DFT results

Compound, Symmetry, System, Theory, Remark, Result
(010) ordered InAs0.2Sb0.8 surface, Imm2, film thickness 11.4 Å, DFT-r2SCAN, -, EA 4.0 eV
BeCd4Te5, Imm2, -, DFT-PBEsol, -, reciprocal of the direction-averaged inverse hole effective mass 0.201 m₀; arithmetic mean of the Voigt and Reuss shear moduli 16.89 GPa; VRH-averaged elastic modulus E 44.88 GPa; VRH Poisson's ratio 0.329; polycrystalline P-wave velocity 3.376 km s⁻¹
BiAuPdPt, F-43m, "Pb_Bi defect, 1-in-8 replacement", DFT (LDA), doubtful: it includes the strain energy of another functional's geometry, energy of substitution 0.0 eV
(10-10) D019 AlTi3 surface, -, film thickness 4.9 Å, EAM (force field), -, surface energy per unit area 1.3 J/m2
Ta3NbAs4Se4, C2, -, PET-OMat-S (machine-learned potential), -, arithmetic mean of the Voigt and Reuss shear moduli 59.97 GPa; VRH-averaged elastic modulus E 152.0 GPa; highest Γ-point phonon frequency of the simulation cell 279.9 cm⁻¹; VRH Poisson's ratio 0.267; polycrystalline P-wave velocity 4.556 km s⁻¹; transverse acoustic velocity vT in polycrystalline form 2.569 km s⁻¹
InB4Sb5, Cm, "Si_B defect (site 2 of 2), 1-in-12 replacement", DFT-r2SCAN, -, unit-cell parameter a 6.797 angstrom; b-axis lattice constant 19.74 angstrom; cell length c 3.906 angstrom; mean distance between the dopant and its 4 nearest neighbours 2.573 angstrom; ΔV/V (per-atom volumes) 2.957 %
Ga2In2Mg7, C2/m, "Cd_In defect, 1-in-6 replacement", MS0, doubtful: it includes the strain energy of another functional's geometry, energy of substitution 0.0 eV
(10-11) In3Se2 surface, R-3m, film thickness 7.0 Å, DFT-r2SCAN, -, nearest-neighbor distance averaged over all atoms 2.769 angstrom; slab thickness between the outermost nuclei 6.128 angstrom; separation of the closest pair of atoms 2.703 angstrom
Li2MnSnSe4, I-4, "Sb substituting for Mn, 1 in 4", DFT-PBEsol, "doubtful: the moment doesn't fit the electron count, so bands are partly filled on this k-mesh", net spin magnetization integrated over the cell 4.357 Bohr magnetons; maximum site-projected spin moment 4.125 Bohr magnetons
(010) PdPtTe2Se2 surface, P2_1/c, film thickness 13.0 Å, DFT-PBEsol, -, computed bandgap 0.0 eV
ordered YTe0.5S0.5, R3m, "P_Te defect, 1-in-13 replacement", OFR2, "doubtful: the average over energy may be far from the value at the Fermi level itself, and can even change the other way", mean density of states in a window of roughly ±0.4 eV centred on EF 0.244 states/eV per atom
BaScAuSe3, P21/m, "(010) surface, 6.1 Å film", r2SCAN+SOC, -, EA 3.4 eV
(11-20) Ga3InP3As surface, R3m, film thickness 5.9 Å, r2SCAN+D4, -, computed bandgap 0.7 eV
(100) IrTaSr surface, P4/nmm, film thickness 6.8 Å, MVS, -, mean density of states in a window of roughly ±0.2 eV centred on EF 1.151 states/eV per atom
CrTaC2, P4/mmm, "(110) surface, 4.3 Å film", DFT-PBEsol, doubtful, magnetic moment 0.1 Bohr magnetons per atom
SnTi4N2O, P-6m2, "neutral Vac_Ti defect (3-fold site), supercell size: 32 atoms, reference: pure elements", DFT-HSE06, doubtful: it includes the strain energy of another functional's geometry, ΔEf 1.9 eV
In2CuLiS4, I-4, "neutral Vac_Li defect, 40-atom supercell", DFT-r2SCAN, -, computed widest band gap in the vicinity of the Fermi level 1.286 eV; computed energy of the lowest unoccupied state relative to the highest occupied state 0.000 eV
BiRhS, P2_13, "Ni_Rh defect, doped with 12.5% nickel", rSCAN, -, computed widest band gap in the vicinity of the Fermi level 0.264 eV; computed energy of the lowest unoccupied state relative to the highest occupied state 0.000 eV
Pt3CoFe2, P2/m, -, EAM (force field), -, arithmetic mean of the Voigt and Reuss shear moduli 59.86 GPa; VRH-averaged elastic modulus E 164.7 GPa; VRH Poisson's ratio 0.375; polycrystalline P-wave velocity 4.292 km s⁻¹; transverse acoustic velocity vT in polycrystalline form 1.917 km s⁻¹; elastic-constant Debye temperature TD 274.9 K
ScAlNb2O8, Cm, "neutral O vacancy (site 3 of 8), 36-atom cell, from the pure elements", DFT (LDA), doubtful: it includes the strain energy of another functional's geometry, ΔEf 7.0 eV
(110) Cd2SPo surface, I-42d, film thickness 6.7 Å, optB88-vdW, doubtful: it includes the strain energy of another functional's geometry, surface energy per unit area 0.4 J/m2
WTaS4, Pmmn, "2D form, layer count 1", rVV10, -, E_f -0.9 eV atom⁻¹
MgPSe3, R-3, "sheet, 3 layers", MVS, -, average electron effective mass 0.43 m₀
MgPb2SSe2, Imm2, "(100) surface, 8.1 Å film", DFT-r2SCAN, -, valence band maximum below the vacuum level 4.9 eV
ordered Hf0.25Zr0.75O2, I-42m, "neutral Li_i defect, 24-atom supercell", DFT-PBEsol, -, 589 nm reflectivity 14.24 %; refractive index at 589 nm 2.207; 589 nm extinction coefficient 0.096; refractive index at 193 nm 2.795; 193 nm extinction coefficient 1.001
ZnGaInO4, R3m, "Au_In defect, 1-in-4 replacement", AK13, -, net spin magnetization integrated over the cell 1.998 Bohr magnetons; maximum site-projected spin moment 0.860 Bohr magnetons
(11-20) Zn3Mg2S3Te2 surface, R3m, film thickness 8.2 Å, HSEsol, -, valence band maximum below the vacuum level 6.1 eV
Co5Ir4, I4/mmm, -, PET-OMat-S (machine-learned potential), -, atomic volume 13 Å3/atom
Nb5Ta2N7, P-6m2, "C_N defect (site 3 of 4), doped with 14.3% carbon", DFT-r2SCAN, -, unit-cell parameter a 2.962 angstrom; cell length c 20.12 angstrom; mean distance between the dopant and its 6 nearest neighbours 2.222 angstrom; ΔV/V (per-atom volumes) 0.752 %
ZnTi2N, Cmcm, -, DFT-r2SCAN, -, mean density of states in a window of roughly ±0.2 eV centred on EF 0.526 states/eV per atom
CuInCl4, I-4, "neutral In-on-Cu antisite, 30-atom cell", DFT-HSE06, -, computed widest band gap in the vicinity of the Fermi level 2.882 eV; computed energy of the lowest unoccupied state relative to the highest occupied state 2.882 eV
(11-20) Pb3Mg2S3Se2 surface, R-3m, film thickness 4.0 Å, DFT-HSE06, -, computed bandgap 3.1 eV